DFT results

| Formula | Space group | Case | Functional | Result | observed |
|---|---|---|---|---|---|
| Ag3AlGa2S3Se3 | Cm | - | r2SCAN+D3(BJ) | ρ 5.134 g/cm³; mean nearest-neighbour distance 2.365 Å; length of lattice vector a 6.666 Å; lattice parameter b 10.17 Å; unit-cell parameter c 8.300 Å; conventional unit-cell parameter β 108.9 degrees | - |
| GaAlAsP3 | P3m1 | - | PBEsol | ρ 3.543 g/cm³; mean nearest-neighbour distance 2.351 Å; length of lattice vector a 4.105 Å; unit-cell parameter c 8.499 Å; average of the 4 shortest interatomic distances from the As site 2.364 Å | - |
| trigonal ordered Ga0.5Al0.5Sb | P3m1 | - | PBEsol | ρ 4.878 g/cm³; mean nearest-neighbour distance 2.656 Å; length of lattice vector a 4.331 Å; unit-cell parameter c 7.131 Å; average of the 4 shortest interatomic distances from the Sb site 2.659 Å | - |
| wurtzite AlP | P63mc | - | LDA | ρ 2.387 g/cm³; mean nearest-neighbour distance 2.354 Å; length of lattice vector a 3.841 Å; unit-cell parameter c 6.310 Å; average of the 4 shortest interatomic distances from the Al site 2.357 Å | AlP (zincblende, F-43m): density = 2.424 g/cm³ (calculated from crystal structure) |
| EuPbS2 | R-3m | - | PBEsol | ρ 7.009 g/cm³; mean nearest-neighbour distance 2.902 Å; length of lattice vector a 4.132 Å; unit-cell parameter c 20.35 Å; average of the 6 shortest interatomic distances from the Eu site 2.875 Å | - |
| CsCl-type AlCo | - | - | PBEsol | ρ 6.341 g/cm³; mean nearest-neighbour distance 2.445 Å; length of lattice vector a 2.823 Å; average of the 8 shortest interatomic distances from the Co site 2.445 Å | density = 6.14 g/cm³ (B2, from lattice parameters), a = 2.854 Å (β) |
| antiperovskite RhFe3N | Pm-3m | -1% biaxial strain parallel to (001) | PBE | ρ 8.392 g/cm³; mean nearest-neighbour distance 2.069 Å; minimum first-shell distance around Fe 1.905 Å; longest Fe bond length in the first coordination shell 1.940 Å; (001) out-of-plane strain 0.834 % | - |
| orthorhombic SnZrCa2O6 | Pmm2 | - | PBEsol | ρ 4.692 g/cm³; mean nearest-neighbour distance 2.091 Å; length of lattice vector a 4.030 Å; lattice parameter b 8.060 Å; unit-cell parameter c 4.206 Å; average of the 5 shortest interatomic distances from the Zr site 2.036 Å | - |